{"formula": "K2MgS4Zr", "sg": "No. 10", "xc": "DFT-PBEsol", "electron band mass [m_0]": 0.55}
{"formula": "Pd3Sb2 (010) surface", "sg": "No. 72", "case": "5.4 Å film", "xc": "HSEsol", "remark": "doubtful", "DOS near EF (about ±0.2 eV) [states/eV per atom]": 0.553}
{"formula": "Ag2Au", "sg": "No. 189", "case": "Pd(Au) defect (site 1 of 2), 1 in 9", "xc": "r²SCAN-L", "remark": "doubtful: it includes the strain energy of another functional's geometry", "substitution energy [eV]": -0.1}
{"formula": "AlCdCuS3 (010) surface", "sg": "No. 8", "case": "7.6 Å film", "xc": "DFT-HSE06", "E_vac − E_VBM [eV]": 6.2}
{"formula": "Pd2In", "sg": "C2/m", "case": "(110) surface, 14.7 Å film", "xc": "DFT-HSE06", "remark": "doubtful: it includes the strain energy of another functional's geometry", "specific surface energy [J/m²]": 1.4}
{"formula": "L12 Fe3Pt", "sg": "No. 221", "xc": "PET-OMat-S (machine-learned potential)", "formation energy [eV/atom]": -0.1}
{"formula": "AsInPd3", "sg": "No. 1", "case": "neutral Vac(In) defect (site 1 of 2), 30-atom cell", "xc": "DFT-PBEsol", "average displacement of first-nearest-neighbor atoms away from the defect site [angstrom]": -0.118, "maximum host-atom displacement [angstrom]": 0.390}
{"formula": "Mn3Co", "sg": "P63/mmc", "case": "(0001) surface, 5.8 Å film", "xc": "DFT-r2SCAN", "vacuum work function [eV]": 4.4}
{"formula": "Al2SSe2", "sg": "No. 109", "case": "As(S) defect, 1 in 6", "xc": "r²SCAN+rVV10", "total spin magnetic moment of the cell [Bohr magnetons]": 1, "maximum spin magnetic moment on a single atom [Bohr magnetons]": 0.425}
{"formula": "F6HgLiRb", "sg": "No. 149", "xc": "DFT (LDA)", "DOS near EF (about ±0.4 eV) [states/eV per atom]": 0.606}
{"formula": "PRuSrZn (100) surface", "sg": "No. 129", "case": "11.8 Å film", "xc": "DFT-r2SCAN", "DOS near EF (about ±0.2 eV) [states/eV per atom]": 0.414}
{"formula": "Li4IrO4", "sg": "I4/m", "case": "(101) surface, 9.8 Å film", "xc": "DFT-HSE06", "remark": "not the ground state", "E_vac − E_VBM [eV]": 5.3}
{"formula": "CuIn2LiS4", "sg": "No. 82", "case": "neutral In(Cu) defect, 40-atom cell, from the pure elements", "xc": "DFT-HSE06", "remark": "doubtful: it includes the strain energy of another functional's geometry", "energy of formation [eV]": 1.9}
{"formula": "Ti4GaC2Se", "sg": "P-6m2", "case": "(11-20) surface, 4.7 Å film", "xc": "DFT-PBEsol", "vacuum work function [eV]": 3.9}
{"formula": "ScZn2Zr", "sg": "No. 225", "xc": "DFT-PBEsol", "bulk modulus [GPa]": 100}
{"formula": "LuZnSn2", "sg": "P4/nmm", "case": "(100) surface, 6.4 Å film", "xc": "DFT-r2SCAN", "calculated band gap [eV]": 0.0}
{"formula": "ferrous selenate", "sg": "No. 31", "xc": "HSE12", "remark": "not the ground state", "net magnetization [μB/atom]": 0.7}
{"formula": "Al3Ga7 (100) surface", "sg": "No. 12", "case": "14.8 Å film", "xc": "DFT-HSE06", "vacuum work function [eV]": 4.2}
{"formula": "C6NbTa4Ti", "sg": "No. 25", "xc": "DFT-r2SCAN", "DOS near EF (about ±0.4 eV) [states/eV per atom]": 0.310}
{"formula": "HfO8Zr3", "sg": "No. 25", "case": "neutral Vac(O) defect (site 1 of 6), 24-atom cell, from the pure elements", "xc": "r²SCAN+rVV10", "remark": "doubtful: it includes the strain energy of another functional's geometry", "energy of formation [eV]": 6.7}
{"formula": "Nb3Ta4 (0001) surface", "sg": "No. 166", "case": "19.8 Å film", "xc": "DFT-PBEsol", "vacuum work function [eV]": 4.0}
{"formula": "IrNi2", "sg": "No. 139", "xc": "HISS", "DOS near EF (about ±0.4 eV) [states/eV per atom]": 0.737}
{"formula": "Au2NbZn3 (101) surface", "sg": "No. 123", "case": "5.5 Å film", "xc": "SOGGA", "DOS near EF (about ±0.2 eV) [states/eV per atom]": 0.603}
{"formula": "MgCd3S3Se", "sg": "P3m1", "case": "(11-20) surface, 6.2 Å film", "xc": "DFT-HSE06", "specific surface energy [J/m²]": 0.4}
{"formula": "Al10Co8CuIr", "sg": "No. 10", "xc": "SevenNet-l3i5 (machine-learned potential)", "formation energy [eV/atom]": -0.6}
{"formula": "La4PoTe3", "sg": "Pm-3m", "xc": "r²SCAN+SOC", "DOS near EF (about ±0.4 eV) [states/eV per atom]": 0.702}
{"formula": "NpSi (001) surface", "sg": "No. 63", "case": "17.0 Å film", "xc": "DFT-PBEsol", "DOS near EF (about ±0.2 eV) [states/eV per atom]": 2.076}
{"formula": "Pb4SeSn2Te5", "sg": "No. 12", "xc": "DFT-HSE06", "formation energy [eV/atom]": -0.4}
{"formula": "NiS3SnTi", "case": "Bi(Sn) defect in a sheet, 1 in 6", "xc": "PET-OMat-S (machine-learned potential)", "substitution energy [eV]": 0.2}
{"formula": "HfMn3Ta2", "sg": "No. 123", "xc": "MACE-MPA-0 (machine-learned potential)", "remark": "without LO-TO splitting", "highest phonon wavenumber at q = 0 (without LO–TO splitting) [cm^-1]": 253}
{"formula": "Mn3SiTa2 (10-10) surface", "sg": "No. 194", "case": "8.3 Å film", "xc": "PBEsol+DMFT", "calculated band gap [eV]": 0.0}
{"formula": "In2PdPt2SnY3", "sg": "No. 38", "xc": "DFT-r2SCAN", "V/N [Å³/atom]": 22}